| Formula | Case | Theory | Remark | Result |
|---|---|---|---|---|
| clean Cu(110) single-crystal surface | ordered monolayer of the carboxylic acid C9H18O2 (R-COOH → RCOO* + ½ H2, R = octyl), packing density 3.72 molecules/nm², 1 per supercell | BEEF-vdW on rev-vdW-DF2 geometries | not checked against measurements; a thicker slab binds a little more weakly | reaction energy per molecule relative to the uncoated surface and gas-phase molecules (negative = favorable) -1.47 eV |
| bare (110) surface of RuAl | ordered monolayer of the thiol C12H23F3S (R-SH → RS* + ½ H2, R = 12,12,12-trifluorododecyl), packing density 3.99 molecules/nm², 1 per supercell | rev-vdW-DF2 | not checked against measurements; r2SCAN+rVV10's magnetism here may be an artefact | reaction energy per molecule relative to the uncoated surface and gas-phase molecules (negative = favorable) -3.20 eV; ΔE_rxn per unit area (vs uncoated surface + gas, negative if exothermic) -12.8 eV/nm²; work function of the bare surface 4.97 eV |